Computed values

LaAg₁₀Al₂ (space group Fmmm) by Meep, on r2SCAN → wire grid polarizer contrast ratio at 193 nm 8.1 dB, wire-grid polarizer transmittance at 193 nm 21 %
CdMn7O12 (space group Im-3) by Meep, on r2SCAN → wire grid polarizer contrast ratio at 193 nm 18.2 dB, wire-grid polarizer transmittance at 193 nm 28 %
Gd4SiS3 (space group I4/mmm) by Meep, on r2SCAN → wire grid polarizer contrast ratio at 193 nm 28.8 dB, wire-grid polarizer transmittance at 193 nm 27 %
Ti₃W₂O₁₂ (space group Pbcn) by Meep, on r2SCAN with the gap of HSE06 → wire grid polarizer contrast ratio at 193 nm 26.1 dB, wire-grid polarizer transmittance at 193 nm 28 %
HfFeAl₅ (space group P4/mmm) by Meep, on r2SCAN → wire grid polarizer contrast ratio at 193 nm 17.5 dB, wire-grid polarizer transmittance at 193 nm 34 %
tetragonal spinel ZnMn₂O₄ by Meep, on r2SCAN+U with the gap of HSE06 → wire grid polarizer contrast ratio at 193 nm 34.4 dB, wire-grid polarizer transmittance at 193 nm 26 %
Ni₃Cu (space group Pm3̄m) by Meep, on r2SCAN → wire grid polarizer contrast ratio at 193 nm 13.5 dB, wire-grid polarizer transmittance at 193 nm 27 %
Mn2ZnGa (space group P4/mmm) by Meep, on r2SCAN → wire grid polarizer contrast ratio at 193 nm 17.0 dB, wire-grid polarizer transmittance at 193 nm 30 %